First-principles data

Q: What does rev-vdW-DF2 give for the loss of one H atom from adsorbed C2H2 to the Rh(111) surface, leaving CHC* and H* (remark: this method missed its lab check)?
A: The forward activation barrier from the adsorbed reactant is 0.97 eV and the transition-state energy relative to the gas-phase reactant is -1.89 eV.

Task: estimate the optB88-vdW//rev-vdW-DF2 result for the dissociation step H2(a) → 2 H(a) over Mo(110) with a Cp ligand density of 1.7 nm⁻² (supercell area of 1.75 nm²) (remark: the same calculation in rev-vdW-DF2 missed its lab check on clean surfaces' barriers).
Answer: forward activation barrier from the adsorbed reactant 0.08 eV, reverse reaction barrier with respect to separately adsorbed products 1.04 eV and transition-state energy relative to the gas-phase reactant -0.25 eV